Calculated properties

Formula, Space group, System, Theory, Remark, Total energy per atom referenced to the 2H (trigonal prismatic) polymorph [meV atom⁻¹]
WTe₂ (tungsten ditelluride), "Pa3̄, no. 205", -, LDA, doubtful: it includes the strain energy of another functional's geometry, 475.2
TaSe₂ (tantalum diselenide), "R3̄m, no. 166", -, r2SCAN+rVV10, doubtful: it includes the strain energy of another functional's geometry, 26.61
ReTe₂ (rhenium ditelluride), "Pa3̄, no. 205", -, LDA (VWN), doubtful: it includes the strain energy of another functional's geometry, 1.79
3R-TaS2, R3m, started as R3m (form 1), r2SCAN+rVV10, doubtful: it includes the strain energy of another functional's geometry, -0.54